First-principles data

With TM, we obtain for the (010) surface of Y2RhSn [P21/m] (7.7 Å film) a WF of 3.41 eV.

Calculations on ordered Na₀.₇₅Li₀.₂₅HSe [P2, #3] with HSE06 yield an E_f of -0.68 eV/atom.